Relaxed structures from a DFT study of Si on C's site at the Si core of the Frank partial of vacancy type in SiC (P63mc)

They can include metastable forms and reference structures, such as a clean host or a free molecule. Learned potentials proposed many of the starting structures, and made any amorphous part.

The defect in the dipole's cell (C359Si361, charge -1, net moment 1 μB), relaxed in r2SCAN:
720
Lattice="15.9459 -19.0004 0.0069 16.0182 19.0004 0.1043 0 0 12.3107" pbc="T T T"
Si 19.47 -8.439 0.045
C 14.192 -6.483 0.045
C 21.251 -9 0.051
Si 24.792 -8.056 0.068
C 19.471 -6.556 0.063
Si 15.977 -5.928 0.06
Si 21.224 -5.879 0.065
C 16.021 -4.059 0.091
C 21.223 -4.023 0.075
C 10.705 -3.705 0.063
Si 17.784 -3.44 0.091
Si 12.544 -3.335 0.094
C 17.857 -1.568 0.118
Si 16.122 -0.935 0.136
Si 21.288 -0.933 0.08
Si 27.875 -0.298 0.128
C 8.99 2.864 0.117
C 14.293 3.408 0.148
C 19.489 3.418 0.122
Si 10.735 3.744 0.147
Si 21.255 3.978 0.109
Si 16.033 4.052 0.133
C 10.691 5.602 0.112
Si 7.122 5.744 0.066
C 21.28 5.843 0.095
C 16.013 5.926 0.11
Si 12.461 6.371 0.111
Si 17.776 6.564 0.1
C 7.129 7.65 0.065
C 12.47 8.248 0.094
C 17.772 8.457 0.085
Si 10.662 8.676 0.086
Si 15.996 9.07 0.087
C 10.662 10.555 0.071
C 12.685 -1.51 0.171
Si 10.977 -0.87 0.225
C 16.117 0.929 0.163
C 21.199 0.9 0.167
Si 14.385 1.549 0.188
Si 19.497 1.544 0.15
C 11.04 0.918 0.283
Si 9.221 1.024 0.393
Si 6.359 0.229 1.228
C 7.997 -3.318 1.409
Si 4.46 -2.307 1.428
C 4.502 -0.358 1.357
C 16.805 -16.744 1.487
C 18.63 -14.195 1.526
C 13.265 -13.99 1.517
Si 15.055 -13.46 1.523
C 15.056 -11.549 1.547
C 9.731 -11.087 1.523
Si 13.294 -10.808 1.54
C 7.945 -8.385 1.504
Si 11.514 -8.141 1.54
C 6.165 -5.676 1.481
Si 7.969 -5.224 1.465
C 2.632 -2.905 1.46
Si 0.828 0.325 1.464
C 23.899 0.746 1.492
C 6.355 2.285 1.483
Si 2.679 2.882 1.48
Si 20.414 -13.517 1.551
C 20.406 -11.589 1.575
Si 18.613 -10.994 1.564
C 18.597 -9.097 1.579
C 13.268 -8.918 1.555
C 23.922 -8.756 1.605
Si 16.829 -8.454 1.575
Si 22.119 -8.306 1.594
C 16.837 -6.567 1.597
C 22.116 -6.436 1.604
C 11.517 -6.26 1.556
Si 18.603 -5.941 1.605
Si 13.336 -5.828 1.587
Si 23.866 -5.696 1.601
C 18.632 -4.07 1.626
C 13.392 -3.98 1.628
C 23.832 -3.862 1.599
Si 15.176 -3.417 1.635
Si 20.382 -3.416 1.625
Si 9.815 -3.01 1.605
C 29.133 -3.006 1.626
Si 25.464 -2.882 1.593
C 20.464 -1.556 1.649
Si 23.917 -1.074 1.56
C 30.964 -0.301 1.608
C 27.419 2.693 1.613
Si 29.236 3.085 1.598
Si 8.041 3.307 1.631
C 22.12 3.306 1.638
Si 23.904 3.765 1.583
C 8.033 5.216 1.617
C 23.94 5.627 1.601
C 18.644 5.925 1.641
Si 25.755 6.016 1.614
Si 9.78 6.094 1.643
Si 15.129 6.531 1.646
Si 20.422 6.497 1.631
C 9.798 7.977 1.628
Si 7.983 8.369 1.607
C 15.126 8.416 1.629
C 20.421 8.384 1.618
Si 23.994 8.724 1.613
Si 13.332 8.934 1.63
Si 18.659 9.07 1.62
C 13.322 10.831 1.615
C 18.645 10.97 1.608
Si 11.511 11.289 1.613
Si 22.203 11.413 1.604
Si 16.861 11.625 1.609
C 11.496 13.198 1.605
C 16.844 13.549 1.597
Si 13.233 14.047 1.619
Si 18.641 14.17 1.587
Si 14.985 16.746 1.584
C 15.268 -1.554 1.675
Si 13.544 -0.915 1.707
Si 18.713 -0.942 1.662
C 13.562 0.926 1.738
C 18.684 0.922 1.702
Si 22.136 1.44 1.68
Si 16.953 1.558 1.702
C 11.679 3.32 1.697
C 16.896 3.435 1.673
Si 13.411 3.987 1.683
Si 18.646 4.047 1.661
C 13.373 5.838 1.654
C 9.947 -1.179 1.794
Si 11.825 1.506 1.796
Si 27.134 0.8 1.948
C 8.763 -0.07 2.043
C 7.284 -0.562 2.613
Si 7.18 -2.511 2.904
Si 3.582 0.305 2.935
Si 25.011 1.238 2.903
C 14.07 -16.67 3.031
Si 15.894 -16.086 3.033
Si 8.847 -7.847 3.042
C 8.831 -5.948 3.021
Si 5.313 -4.949 3.013
C 5.347 -3.005 2.976
C 1.75 -0.324 2.986
C 3.599 2.239 3.01
Si 5.412 2.908 3.032
C 15.93 -14.16 3.058
Si 17.724 -13.55 3.07
Si 12.403 -13.265 3.06
C 17.724 -11.632 3.097
C 12.395 -11.358 3.077
Si 15.95 -10.96 3.092
Si 21.267 -10.886 3.122
Si 10.639 -10.561 3.067
C 15.937 -9.067 3.11
C 21.251 -8.999 3.127
C 10.602 -8.67 3.073
Si 14.179 -8.359 3.101
Si 19.471 -8.438 3.124
Si 24.798 -8.041 3.14
C 19.472 -6.555 3.141
C 14.192 -6.483 3.124
C 24.797 -6.168 3.137
Si 15.977 -5.928 3.139
Si 21.225 -5.877 3.147
Si 10.659 -5.569 3.094
Si 26.513 -5.248 3.135
C 10.705 -3.705 3.141
C 26.474 -3.295 3.126
Si 28.176 -2.326 3.14
Si 30.016 0.369 3.146
C 24.757 3.075 3.111
C 5.39 4.871 3.083
Si 7.122 5.744 3.144
Si 23.083 6.316 3.143
C 7.129 7.65 3.143
C 23.08 8.198 3.149
C 10.662 10.557 3.149
C 21.306 10.843 3.144
Si 19.541 11.581 3.144
C 19.53 13.503 3.128
Si 15.934 14.18 3.137
C 15.913 16.111 3.124
Si 17.737 16.749 3.105
C 16.021 -4.06 3.169
C 21.229 -4.021 3.162
Si 17.785 -3.44 3.171
Si 22.964 -3.352 3.16
Si 12.544 -3.335 3.172
C 17.857 -1.57 3.2
C 12.685 -1.51 3.249
C 23.074 -1.502 3.172
Si 16.122 -0.937 3.215
Si 21.323 -0.936 3.208
C 28.183 -0.237 3.218
C 16.114 0.927 3.239
Si 19.567 1.541 3.234
C 8.99 2.864 3.195
C 14.293 3.408 3.225
C 19.504 3.412 3.196
Si 26.582 3.427 3.155
Si 10.735 3.744 3.225
Si 21.272 3.957 3.183
Si 16.034 4.053 3.209
C 26.617 5.313 3.167
C 10.691 5.602 3.189
C 21.286 5.83 3.162
C 16.012 5.926 3.187
Si 12.46 6.372 3.189
Si 17.775 6.564 3.177
C 12.469 8.249 3.172
C 17.771 8.456 3.162
Si 10.66 8.678 3.165
Si 21.325 8.949 3.152
Si 15.996 9.07 3.165
C 15.98 10.971 3.152
Si 14.181 11.538 3.156
C 14.16 13.467 3.152
Si 10.977 -0.87 3.302
C 21.332 0.903 3.264
Si 14.384 1.548 3.265
C 11.04 0.918 3.36
Si 9.221 1.024 3.471
Si 6.36 0.229 4.307
C 4.504 -0.358 4.438
Si 7.969 -5.224 4.542
C 7.997 -3.318 4.487
C 2.634 -2.905 4.54
Si 4.461 -2.307 4.507
Si 0.814 0.324 4.537
C 16.8 -16.749 4.566
C 18.627 -14.198 4.605
C 13.244 -14.024 4.593
Si 15.041 -13.48 4.602
Si 20.413 -13.518 4.629
C 15.048 -11.561 4.625
C 9.73 -11.082 4.605
Si 18.611 -10.996 4.642
Si 13.292 -10.81 4.621
C 13.268 -8.92 4.635
C 7.945 -8.384 4.58
Si 11.514 -8.14 4.618
C 11.517 -6.26 4.633
C 6.165 -5.675 4.558
Si 24.195 -1.102 4.642
C 25.309 0.408 4.573
C 6.355 2.284 4.561
Si 2.675 2.88 4.559
C 20.405 -11.589 4.653
C 18.597 -9.098 4.658
C 23.925 -8.751 4.679
Si 16.829 -8.454 4.654
Si 22.117 -8.311 4.673
C 16.839 -6.567 4.676
C 22.113 -6.447 4.683
Si 18.604 -5.94 4.683
Si 13.336 -5.828 4.665
Si 23.864 -5.725 4.685
C 18.633 -4.069 4.706
C 13.391 -3.98 4.706
C 23.838 -3.916 4.687
Si 15.175 -3.417 4.713
Si 20.382 -3.411 4.707
Si 9.814 -3.01 4.683
Si 25.475 -2.968 4.68
C 29.119 -2.937 4.679
C 20.459 -1.553 4.738
Si 18.714 -0.94 4.742
C 30.939 -0.302 4.672
Si 27.239 0.507 4.699
C 27.387 2.535 4.672
Si 29.204 3.035 4.679
Si 8.041 3.307 4.709
C 22.108 3.345 4.728
C 16.898 3.435 4.746
Si 23.901 3.768 4.656
Si 18.649 4.046 4.734
C 8.033 5.216 4.695
C 23.942 5.634 4.67
C 13.373 5.838 4.731
C 18.645 5.924 4.714
Si 25.755 6.024 4.7
Si 9.78 6.095 4.721
Si 15.128 6.532 4.723
Si 20.423 6.493 4.7
C 9.799 7.977 4.705
Si 7.984 8.372 4.683
C 15.124 8.419 4.706
C 20.421 8.381 4.691
Si 23.994 8.725 4.689
Si 13.329 8.937 4.708
Si 18.66 9.069 4.696
C 13.317 10.836 4.693
C 18.645 10.97 4.685
Si 11.509 11.303 4.682
Si 22.203 11.414 4.681
Si 16.862 11.627 4.687
C 11.492 13.225 4.67
C 16.847 13.55 4.676
Si 13.221 14.085 4.678
Si 18.642 14.17 4.665
Si 14.985 16.757 4.664
C 15.267 -1.555 4.753
Si 13.543 -0.915 4.784
C 13.561 0.925 4.814
C 18.695 0.924 4.761
Si 16.96 1.559 4.766
C 11.679 3.32 4.774
Si 13.411 3.987 4.76
C 9.947 -1.179 4.871
Si 11.825 1.506 4.873
Si 22.198 1.485 4.88
C 8.763 -0.07 5.12
C 7.286 -0.562 5.691
Si 7.181 -2.512 5.982
Si 3.576 0.304 6.012
Si 24.433 1.258 6.034
C 14.056 -16.688 6.11
Si 15.883 -16.096 6.11
C 15.922 -14.169 6.137
Si 17.719 -13.555 6.147
Si 12.385 -13.288 6.135
Si 10.639 -10.558 6.144
Si 8.847 -7.847 6.12
C 8.831 -5.947 6.098
Si 5.314 -4.95 6.091
C 5.348 -3.005 6.054
C 1.736 -0.326 6.061
C 3.596 2.237 6.088
Si 5.41 2.907 6.109
C 17.721 -11.636 6.174
C 12.388 -11.373 6.153
Si 15.946 -10.966 6.169
Si 21.266 -10.888 6.2
C 15.936 -9.071 6.186
C 21.251 -9.002 6.206
C 10.602 -8.668 6.151
Si 14.179 -8.36 6.18
Si 19.473 -8.437 6.201
Si 24.801 -8.047 6.221
C 19.476 -6.551 6.219
C 14.192 -6.483 6.202
C 24.802 -6.181 6.22
Si 15.977 -5.928 6.217
Si 21.232 -5.871 6.222
Si 10.659 -5.569 6.172
Si 26.518 -5.26 6.221
C 16.021 -4.059 6.247
C 21.243 -4.008 6.237
C 10.705 -3.705 6.218
Si 17.784 -3.439 6.248
Si 12.543 -3.335 6.249
Si 22.983 -3.322 6.218
C 26.487 -3.33 6.218
Si 28.164 -2.332 6.217
C 23.139 -1.431 6.204
C 28.101 -0.276 6.212
Si 29.983 0.354 6.205
C 24.715 3.092 6.181
Si 26.546 3.329 6.209
C 5.389 4.87 6.16
C 26.607 5.261 6.229
Si 7.121 5.744 6.221
C 21.278 5.844 6.241
Si 23.078 6.322 6.213
C 7.129 7.65 6.22
C 12.47 8.247 6.249
C 23.077 8.203 6.223
C 17.77 8.458 6.238
Si 10.663 8.678 6.241
Si 21.323 8.95 6.227
Si 15.994 9.073 6.241
C 10.666 10.559 6.223
C 21.305 10.844 6.221
C 15.976 10.976 6.228
Si 14.176 11.548 6.228
Si 19.541 11.582 6.221
C 14.149 13.489 6.218
C 19.531 13.503 6.206
Si 15.931 14.184 6.213
C 15.909 16.113 6.203
Si 17.733 16.749 6.183
C 17.855 -1.567 6.276
C 12.684 -1.51 6.325
Si 16.122 -0.935 6.291
Si 21.34 -0.911 6.271
C 16.12 0.929 6.31
Si 14.386 1.549 6.339
Si 19.527 1.544 6.315
C 8.99 2.864 6.272
C 14.293 3.408 6.301
C 19.491 3.417 6.274
Si 10.735 3.744 6.302
Si 21.256 3.976 6.26
Si 16.034 4.052 6.284
C 10.691 5.602 6.266
C 16.012 5.926 6.263
Si 12.46 6.371 6.266
Si 17.775 6.564 6.252
Si 10.976 -0.87 6.38
C 11.039 0.918 6.438
C 21.236 0.911 6.36
Si 9.221 1.024 6.548
Si 6.36 0.228 7.383
C 4.503 -0.359 7.513
C 16.792 -16.753 7.644
C 6.165 -5.676 7.636
Si 7.969 -5.225 7.62
C 7.997 -3.318 7.564
C 2.632 -2.906 7.616
Si 4.46 -2.308 7.584
Si 0.798 0.322 7.61
C 25.285 0.456 7.597
C 6.355 2.284 7.638
Si 2.671 2.877 7.636
C 18.624 -14.201 7.682
C 13.239 -14.029 7.67
Si 15.035 -13.485 7.679
Si 20.411 -13.52 7.706
C 15.046 -11.565 7.702
C 20.404 -11.591 7.73
C 9.731 -11.085 7.677
Si 18.61 -10.997 7.719
Si 13.289 -10.815 7.696
C 18.597 -9.098 7.734
C 13.267 -8.923 7.711
Si 16.829 -8.456 7.73
C 7.945 -8.384 7.657
Si 22.118 -8.312 7.748
Si 11.514 -8.141 7.696
C 11.517 -6.26 7.711
Si 13.336 -5.828 7.742
Si 24.213 -1.087 7.718
C 30.906 -0.307 7.743
Si 27.19 0.529 7.691
C 27.372 2.533 7.739
Si 23.876 3.799 7.721
C 23.933 5.654 7.745
Si 18.641 14.17 7.742
Si 14.973 16.754 7.742
C 23.925 -8.756 7.757
C 16.839 -6.567 7.752
C 22.115 -6.446 7.758
Si 18.605 -5.938 7.759
Si 23.864 -5.719 7.756
C 18.635 -4.068 7.781
C 13.39 -3.98 7.784
C 23.837 -3.904 7.754
Si 15.174 -3.417 7.789
Si 20.386 -3.408 7.779
Si 9.815 -3.01 7.761
Si 25.481 -2.969 7.758
C 29.111 -2.939 7.758
C 15.263 -1.554 7.828
C 20.472 -1.552 7.802
Si 18.718 -0.939 7.814
C 18.673 0.924 7.847
Si 16.947 1.559 7.849
Si 29.19 3.03 7.753
Si 8.041 3.306 7.786
C 16.891 3.437 7.825
C 22.09 3.358 7.8
Si 13.411 3.987 7.837
Si 18.641 4.05 7.81
C 8.033 5.216 7.772
C 13.374 5.838 7.808
C 18.642 5.928 7.792
Si 25.753 6.017 7.763
Si 9.78 6.094 7.798
Si 15.129 6.532 7.8
Si 20.418 6.505 7.777
C 9.799 7.977 7.781
Si 7.984 8.369 7.76
C 15.126 8.418 7.784
C 20.418 8.389 7.769
Si 23.993 8.725 7.764
Si 13.331 8.935 7.783
Si 18.658 9.072 7.774
C 13.32 10.833 7.767
C 18.643 10.972 7.762
Si 11.511 11.296 7.762
Si 22.202 11.413 7.758
Si 16.86 11.628 7.764
C 11.495 13.212 7.753
C 16.844 13.55 7.752
Si 13.218 14.083 7.755
C 9.947 -1.179 7.949
Si 13.541 -0.915 7.861
C 13.562 0.926 7.889
Si 11.825 1.506 7.949
Si 22.193 1.493 7.903
C 11.679 3.32 7.851
C 8.763 -0.07 8.198
C 7.285 -0.562 8.769
Si 24.416 1.284 9.04
C 5.347 -3.006 9.132
Si 7.18 -2.512 9.059
C 1.737 -0.327 9.129
Si 3.576 0.303 9.085
C 14.048 -16.686 9.186
Si 15.88 -16.096 9.188
C 15.92 -14.169 9.214
Si 17.718 -13.555 9.224
Si 12.384 -13.286 9.211
C 12.388 -11.372 9.231
Si 15.945 -10.966 9.245
Si 10.638 -10.561 9.219
C 10.601 -8.67 9.228
Si 8.846 -7.848 9.197
C 8.831 -5.948 9.177
Si 10.658 -5.569 9.25
Si 5.313 -4.95 9.169
C 28.056 -0.254 9.228
C 3.597 2.236 9.164
Si 5.411 2.906 9.186
C 24.696 3.112 9.244
C 5.389 4.869 9.237
C 17.72 -11.636 9.251
Si 21.267 -10.889 9.276
C 15.935 -9.071 9.262
C 21.251 -9.003 9.282
Si 14.178 -8.361 9.256
Si 19.472 -8.437 9.277
Si 24.8 -8.051 9.297
C 19.475 -6.552 9.295
C 14.191 -6.484 9.278
C 24.799 -6.185 9.293
Si 15.976 -5.928 9.293
Si 21.23 -5.873 9.298
Si 26.517 -5.273 9.3
C 16.019 -4.06 9.323
C 21.239 -4.012 9.31
C 10.705 -3.705 9.296
Si 17.782 -3.44 9.322
Si 12.544 -3.334 9.327
Si 22.978 -3.329 9.287
C 26.479 -3.342 9.3
Si 28.146 -2.338 9.294
C 17.849 -1.569 9.345
C 23.132 -1.442 9.268
Si 21.338 -0.916 9.34
Si 29.957 0.362 9.279
C 8.991 2.864 9.35
Si 26.53 3.365 9.261
Si 21.242 3.992 9.328
C 26.601 5.278 9.297
C 10.692 5.602 9.344
Si 7.122 5.743 9.298
C 16.012 5.927 9.342
C 21.274 5.855 9.316
Si 23.074 6.334 9.289
Si 12.461 6.37 9.344
Si 17.775 6.565 9.331
C 7.129 7.649 9.297
C 12.471 8.247 9.326
C 23.077 8.21 9.302
C 17.772 8.458 9.317
Si 10.663 8.675 9.318
Si 21.322 8.953 9.307
Si 15.996 9.07 9.32
C 10.665 10.553 9.301
C 21.304 10.845 9.299
C 15.979 10.972 9.305
Si 14.179 11.538 9.301
Si 19.539 11.582 9.299
C 14.154 13.47 9.286
C 19.529 13.503 9.283
Si 15.93 14.181 9.288
C 15.905 16.112 9.279
Si 17.731 16.748 9.259
C 12.685 -1.509 9.404
Si 16.117 -0.935 9.365
C 16.108 0.929 9.39
C 21.248 0.912 9.418
Si 14.38 1.549 9.418
Si 19.522 1.545 9.384
C 14.291 3.409 9.38
C 19.484 3.419 9.35
Si 10.735 3.744 9.38
Si 16.032 4.054 9.363
Si 10.976 -0.869 9.458
C 11.041 0.918 9.515
Si 9.222 1.024 9.626
Si 6.359 0.229 10.46
C 7.997 -3.318 10.642
C 4.5 -0.359 10.589
C 25.15 0.482 10.639
Si 27.032 0.649 10.618
C 16.8 -16.748 10.718
C 13.238 -14.024 10.748
C 7.944 -8.385 10.737
C 6.164 -5.676 10.714
Si 7.969 -5.225 10.698
C 2.631 -2.905 10.693
Si 4.459 -2.308 10.661
Si 0.812 0.324 10.677
C 6.355 2.284 10.715
Si 2.676 2.879 10.711
C 18.628 -14.198 10.758
Si 15.038 -13.48 10.757
Si 20.413 -13.518 10.783
C 15.046 -11.561 10.78
C 20.406 -11.589 10.807
C 9.732 -11.085 10.756
Si 18.612 -10.995 10.794
Si 13.289 -10.813 10.773
C 18.598 -9.097 10.81
C 13.267 -8.922 10.788
C 23.923 -8.758 10.834
Si 16.829 -8.455 10.806
Si 22.116 -8.314 10.825
Si 11.514 -8.141 10.773
C 16.837 -6.568 10.828
C 22.11 -6.449 10.835
C 11.517 -6.26 10.789
Si 18.602 -5.941 10.836
Si 13.336 -5.828 10.819
Si 23.861 -5.73 10.828
C 23.831 -3.918 10.822
Si 20.376 -3.416 10.849
Si 9.815 -3.01 10.839
Si 25.476 -2.99 10.841
C 29.117 -2.994 10.816
Si 24.182 -1.116 10.789
C 30.929 -0.303 10.803
C 27.348 2.584 10.786
Si 29.19 3.037 10.825
Si 23.87 3.817 10.79
C 8.033 5.216 10.85
C 23.932 5.663 10.821
Si 25.754 6.019 10.842
Si 7.984 8.367 10.838
Si 23.993 8.724 10.844
C 13.321 10.831 10.845
C 18.644 10.971 10.841
Si 11.511 11.287 10.839
Si 22.202 11.413 10.837
Si 16.861 11.626 10.842
C 11.491 13.198 10.834
C 16.843 13.549 10.829
Si 13.225 14.05 10.819
Si 18.64 14.169 10.819
Si 14.972 16.747 10.822
C 18.628 -4.072 10.856
C 13.391 -3.98 10.861
Si 15.175 -3.417 10.867
C 15.267 -1.553 10.908
C 20.442 -1.56 10.857
Si 13.543 -0.915 10.94
Si 18.701 -0.939 10.882
C 18.664 0.925 10.917
Si 16.941 1.56 10.924
Si 8.041 3.306 10.863
C 11.679 3.32 10.93
C 16.891 3.437 10.904
C 22.075 3.385 10.868
Si 13.411 3.987 10.916
Si 18.642 4.05 10.891
C 13.374 5.837 10.887
C 18.643 5.927 10.873
Si 9.78 6.094 10.875
Si 15.13 6.531 10.879
Si 20.42 6.5 10.861
C 9.799 7.976 10.86
C 15.127 8.416 10.862
C 20.421 8.386 10.85
Si 13.332 8.933 10.862
Si 18.659 9.07 10.853
C 9.947 -1.179 11.027
C 13.562 0.926 10.971
Si 11.825 1.506 11.029
Si 22.107 1.531 10.978
C 8.763 -0.07 11.276
C 7.284 -0.562 11.846
Si 24.251 1.345 12.035
Si 7.18 -2.511 12.137
Si 5.313 -4.95 12.246
C 5.347 -3.005 12.209
C 1.736 -0.324 12.209
Si 3.577 0.305 12.163
C 3.598 2.238 12.242
C 14.089 -16.636 12.262
Si 15.905 -16.068 12.262
C 15.936 -14.149 12.291
Si 17.728 -13.545 12.301
Si 12.389 -13.28 12.291
C 17.726 -11.629 12.328
C 12.388 -11.368 12.309
Si 15.95 -10.96 12.321
Si 10.638 -10.56 12.298
C 15.937 -9.067 12.339
C 10.601 -8.669 12.306
Si 14.179 -8.359 12.332
Si 8.846 -7.848 12.276
C 8.831 -5.948 12.254
Si 10.659 -5.569 12.327
Si 22.955 -3.353 12.347
C 23.047 -1.5 12.292
Si 5.411 2.907 12.264
C 24.703 3.112 12.31
C 5.39 4.87 12.315
Si 17.734 16.749 12.336
Si 21.267 -10.887 12.355
C 24.783 -6.194 12.376
Si 26.492 -5.314 12.385
C 26.433 -3.425 12.387
Si 28.135 -2.579 12.387
Si 30.102 0.421 12.379
Si 26.542 3.354 12.351
C 26.604 5.272 12.381
Si 23.08 6.32 12.378
C 23.079 8.2 12.384
Si 21.324 8.949 12.387
C 21.305 10.843 12.378
C 15.979 10.972 12.384
Si 14.178 11.538 12.383
Si 19.54 11.581 12.377
C 14.152 13.474 12.373
C 19.53 13.503 12.361
Si 15.93 14.179 12.367
C 15.91 16.11 12.354
